Computed values

crystal  case  functional  remark  result
uncovered Si(100)-p(2×2) with buckled surface dimers  reaction Hf(NEtMe)4 → Hf(NEtMe)3* + NEtMe* (dissociative adsorption), 1.18 nm² cell  RPBE//r2SCAN+rVV10  r2SCAN+rVV10 missed its lab check on barriers; a higher saddle may lie on the way; a lower path may exist; crowded by its periodic images; the saddle may be that of another motion  Ea from the adsorbed state 1.60 eV; TS energy vs. separated reactants 0.55 eV
α-cristobalite SiO2(101) with 4.9 single silanols per nm²  reaction O-H* + SiMe2(NMe2)2 → O-SiMe(NMe2)2* + CH4 (first ligand exchange), 1.63 nm² cell  ωB97M-V//r2SCAN+rVV10  r2SCAN+rVV10 missed its lab check on barriers  Ea from the adsorbed state 2.04 eV; TS energy vs. separated reactants 1.09 eV; energy barrier of the reverse surface reaction, from adsorbed products 3.26 eV; maximum uphill energy along the full pathway through desorption, from any state to any later one 2.04 eV